TaRbCl6 [C2/c, #15]
functional: rev-vdW-DF2
formation energy: -1.74 eV/atom
expt.: TaRbCl6 (phase not stated): formation enthalpy = -1363.9 kJ/mol, or -1.767 eV/atom (single crystal, 298 K)

YPtSb [F-43m]
functional: PBE
net magnetic moment: 0.00 μB/atom

AgKO2 [Cmcm, #63]
functional: HSE06
volume: 19.3 Å³/atom

In2IrRh [P4/mmm, #123]
functional: r2SCAN
formation energy: -0.34 eV/atom